Hf3Cu4Si2 (space group P-62m), Hf_Cu^{0} defect (12-fold site), supercell size: 27 atoms
functional: r2SCAN+SOC
DOS within ~0.4 eV of EF: 0.421 states/eV per atom

Ta2Si (space group I4/mcm), Nb_Si defect, substituted fraction x = 1/8
functional: PBEsol
DOS within ~0.4 eV of EF: 0.738 states/eV per atom